Computed values

a substitutional fluorine impurity (F_O) in low-density (5.24 g cm⁻³) amorphous InGaZnO4 (parent site O, CN = 3: Zn 2.00 Å, In 2.04 Å, In 2.05 Å, Fermi level: CBM, references: ½F2, ½O2) was studied in hybrid DFT (HSE06) (remark: a learned potential made the glass; not checked against measurements; one site in one model), where its formation energy of the defect in the +1 charge state equals -1.07 eV and its formation energy of the defect in the -1 charge state equals -0.08 eV. Within rev-vdW-DF2, MoF2 on the (110) surface of molybdenum (remark: this method missed its lab check) is found to have a formation energy (reference species: Mo(s), HF(g), H2(g)) of -1.92 eV. Within rev-vdW-DF2, atomic N adsorbed on Si-terminated TaSi2(10-12) (remark: this method missed its lab check; the surface itself rearranges) is found to have an E_f (vs. NH3(g), H2(g)) of -0.54 eV. Within RPBE//rev-vdW-DF2, TiCp adsorbed on Si/Ti-terminated C54-TiSi2(131) (axes a < b < c) (remark: the same calculation in rev-vdW-DF2 missed its lab check) is found to have a formation energy (reference species: Ti(s), CH4(g), H2(g)) of 4.79 eV.